First-principles data

DFT-LDA predicts that CuAgI2 [P-4m2] (remark: doubtful: it includes the strain energy of another functional's geometry) has an energy of mixing from CuI and AgI in the F-43m structure of 8.760 meV/atom.